Simulation summary

* magnesium nickel rhodium antimonide (MgNiRhSb) (space group No. 216): DFT (r2SCAN) C11 158 GPa, C12 137 GPa, C44 71.2 GPa
* BaSbF (space group No. 11): r²SCAN+rVV10 C11 58.3 GPa, C12 34.2 GPa, C13 27.5 GPa, C22 68.7 GPa, C23 33.5 GPa, C33 82.1 GPa
* Ni3Pt intermetallic (space group No. 63): DFT (r2SCAN) C44 21.7 GPa, C55 66.6 GPa, C66 107 GPa
* Ta6FeAl intermetallic (space group No. 200): DFT (r2SCAN) C11 372 GPa, C12 96.6 GPa, C44 74.7 GPa
* zirconium gallium carbide (Zr10Ga6C) (space group No. 162): DFT (r2SCAN) C11 233 GPa, C12 84.9 GPa, C13 75.5 GPa, C33 150 GPa, C44 73.2 GPa, C15 9.5 GPa
* scandium tin carbide (Sc4Sn2C) (space group No. 139): DFT (r2SCAN) C11 190 GPa, C12 33.4 GPa, C13 33.5 GPa, C33 178 GPa, C44 31.3 GPa, C66 66.3 GPa
* C12H28N4O2P2 (space group No. 2): r²SCAN+rVV10 C11 26.8 GPa, C12 5.8 GPa, C13 3.5 GPa, C22 13.8 GPa, C23 8.8 GPa, C33 25.1 GPa
* BP3N6 (space group P21/c): DFT (r2SCAN) C44 144 GPa, C55 164 GPa, C66 132 GPa, C15 -14.0 GPa, C25 -1.8 GPa, C35 -6.5 GPa
* C4H12N2O13Sr2 (space group No. 2): r²SCAN+rVV10 C11 25.5 GPa, C12 17.1 GPa, C13 17.5 GPa, C22 42.1 GPa, C23 14.8 GPa, C33 43.9 GPa
* LaMg9Zn3 intermetallic (space group No. 12): DFT (r2SCAN) C44 48.2 GPa, C55 32.1 GPa, C66 35.4 GPa, C15 0.8 GPa, C25 -4.9 GPa, C35 2.8 GPa
* vanadium gallium arsenide (V6GaAs) (space group No. 200): DFT (r2SCAN) C11 306 GPa, C12 136 GPa, C44 60.0 GPa
* vanadium sulfide (V3S5) (space group No. 1): DFT (r2SCAN) C45 -1.1 GPa, C46 0.2 GPa, C56 12.4 GPa